Simulation summary

Q: What does PBEsol give for the (100) surface of La3Si2C2 in I4/mmm (9.5 Å film)?
A: The density of states within about 0.2 eV of the Fermi level is 0.790 states/eV per atom.

Task: estimate the HISS result for Pd4NiIn5 in P4/mmm, No. 123.
Answer: density of states within about 0.2 eV of the Fermi level 0.246 states/eV per atom

Q: What does PBEsol give for the (10-10) surface of Mg3RhCu2 in P-3m1 (3.8 Å film)?
A: The density of states within about 0.2 eV of the Fermi level is 0.525 states/eV per atom.

Task: estimate the PBEsol result for the (110) face of Ag13In2 in P-1, No. 2 (7.8 Å thick film) (remark: doubtful).
Answer: density of states within about 0.2 eV of the Fermi level 0.386 states/eV per atom